r²SCAN+rVV10 predicts that BuPO3H2 adsorbed on hydroxylated monoclinic HfO2(-111), with 2.3 terminal OH and 2.3 bridging OH per nm² (coverage 0.76 per nm², reacted: split into C4H10PO3 (on Hf) and H (on O), 1 O-H bond opened) (remark: not checked against measurements; other products may be lower) has a reactive adsorption energy relative to the gas-phase molecule (negative = exothermic) of -3.58 eV.
RPBE-D3//r²SCAN+rVV10 gives Zr(OiPr)4 adsorbed on α-cristobalite SiO2(101) with 4.9 single silanols per nm² (coverage 0.61 per nm², reacted: ZrC12H29O4 (with H from the surface, on O)) (remark: the same calculation in r2SCAN+rVV10 missed its lab check; counts from the monomer, though the vapour can be largely dimers; other products may be lower) a reactive adsorption energy relative to the gas-phase molecule (negative = exothermic) of -1.68 eV.
ωB97M-V//r²SCAN+rVV10 gives acetylacetone (enol) adsorbed on Si(100)-(2×1), with one NH2 and one H on each dimer, and every NH2 on the same side of the row (coverage 0.85 per nm², reacted: 1 of its O on 1 Si, 1 of its C on 1 Si, inserted into a surface bond, and in the surface 1 Si-Si bond opened) (remark: not checked against measurements; other products may be lower) a reactive adsorption energy relative to the gas-phase molecule (negative = exothermic) of -1.45 eV.
vdW-DF2 predicts that PH3 adsorbed on W(110)-(2×1)-O with 0.5 ML O in threefold hollows (coverage 0.88 per nm², reacted: split into PH2 (on W) and H (on W), 1 P-H bond opened) (remark: not checked against measurements; other products may be lower) has a reactive adsorption energy relative to the gas-phase molecule (negative = exothermic) of -0.91 eV.
ωB97M-V//r²SCAN+rVV10 predicts that RuO4 at the H-terminated 4H-SiC(0001) surface, one H atom per topmost Si (coverage 1.02 per nm², reacted: split into RuO (on C and Si) and 3 × OH (with H from the surface, on Si), 3 Ru-O bonds opened) (remark: not checked against measurements; other products may be lower) has a reactive adsorption energy relative to the gas-phase molecule (negative = exothermic) of -7.09 eV.
r²SCAN+rVV10 predicts that NF3 on amorphous Si3N4 bearing NH2 and NH at 4.3 and 4.3 per nm², respectively (coverage 0.86 per nm², reacted: split into N2 (with N from the surface, unbound), 2 × F (on Si) and HF (with H from the surface, unbound), 3 F-N bonds opened) (remark: not checked against measurements; one small patch, and a learned potential made the glass; the surface is metastable, as it has a lower form; other products may be lower) has a reactive adsorption energy relative to the gas-phase molecule (negative = exothermic) of -8.42 eV.
HSE06-D3//r²SCAN+rVV10 gives InMe3 adsorbed on fluorinated rutile TiO2(110), with 5.2 terminal F and 5.2 bridging F per nm² (coverage 0.87 per nm², reacted: split into InCH3 (on F and O) and C2H6 (unbound), 2 In-C bonds opened and 1 C-C bond formed) (remark: not checked against measurements; depends on the slab's thickness; the surface is metastable, as it has a lower form; other products may be lower) a reactive adsorption energy relative to the gas-phase molecule (negative = exothermic) of -2.99 eV.
RPBE-D3//r²SCAN+rVV10 gives HBr adsorbed on bare rutile SnO2(110) (coverage 0.78 per nm², reacted: split into Br (on Sn) and H (on O), 1 Br-H bond opened) (remark: not checked against measurements; depends on the slab's thickness) a reactive adsorption energy relative to the gas-phase molecule (negative = exothermic) of -2.19 eV.
r²SCAN+rVV10 predicts that HCl adsorbed on GaN(10-10) with one NH2 on each top Ga and one H on each top N (coverage 1.01 per nm², reacted: split into Cl (unbound) and H (on N), 1 Cl-H bond opened) (remark: not checked against measurements; other products may be lower) has a reactive adsorption energy relative to the gas-phase molecule (negative = exothermic) of -1.64 eV.
ωB97M-V//r²SCAN+rVV10 predicts that Al(NMe2)3 adsorbed on amorphous Al2O3 with 7.2 OH per nm² (coverage 0.90 per nm², reacted: AlC6H19N3 (with H from the surface, on Al and O)) (remark: not checked against measurements; one small patch, and a learned potential made the glass; counts from the monomer, though the vapour can be largely dimers; the surface is metastable, as it has a lower form; other products may be lower) has a reactive adsorption energy relative to the gas-phase molecule (negative = exothermic) of -3.45 eV.
HSE06-D3//r²SCAN+rVV10 gives B2H6 adsorbed on hydroxylated wurtzite ZnO(10-10), with 3.0 terminal OH, 3.0 bridging OH and 3.0 H2O per nm² (coverage 0.75 per nm², reacted: 1 of its B on 1 O, rearranged, and in the adsorbate 1 B-H bond opened, and in the surface 1 O-H bond opened and 1 O-H bond formed) (remark: not checked against measurements; other products may be lower) a reactive adsorption energy relative to the gas-phase molecule (negative = exothermic) of -0.83 eV.
ωB97M-V//r²SCAN+rVV10 gives HCOOH on bare C-type (bixbyite) Y2O3(111) (coverage 0.52 per nm², reacted: split into CHO2 (on Y) and H (on O), 1 O-H bond opened) (remark: other products may be lower) a reactive adsorption energy relative to the gas-phase molecule (negative = exothermic) of -3.62 eV.
vdW-DF2 gives NEt3 adsorbed on Ru(0001), with a full layer of H in fcc hollows (coverage 0.99 per nm², reacted: C6H16N (with H from the surface, unbound)) (remark: not checked against measurements; other products may be lower) a reactive adsorption energy relative to the gas-phase molecule (negative = exothermic) of -0.58 eV.
r²SCAN+rVV10 gives HfCp(NMe2)3 adsorbed on Mo(110), with half a layer of O in threefold hollows (2×1) (coverage 0.89 per nm², reacted: split into HfC9H17N2 (on Mo and O) and C2H6N (on Mo), 1 Hf-N bond opened) (remark: not checked against measurements; other products may be lower) a reactive adsorption energy relative to the gas-phase molecule (negative = exothermic) of -3.40 eV.
r²SCAN+rVV10 gives HfCp(NMe2)3 adsorbed on bare TiN(111), ending in Ti (coverage 0.68 per nm², reacted: split into HfC11H20N3 (on Ti) and 3 × H (on Ti), 3 Hf-C and 4 C-H bonds opened and 1 Hf-H bond formed) (remark: this method missed its lab check; the slab's magnetism is unchecked; the slab's magnetism is probably much exaggerated; other products may be lower) a reactive adsorption energy relative to the gas-phase molecule (negative = exothermic) of -9.59 eV.
rev-vdW-DF2 gives PH3 on the bare RuAl(110) surface (coverage 1.00 per nm², reacted: split into PH (on Ru) and 2 × H (on Ru), 2 P-H bonds opened) (remark: the same calculation in r2SCAN+rVV10 missed its lab check; other products may be lower) a reactive adsorption energy relative to the gas-phase molecule (negative = exothermic) of -3.16 eV.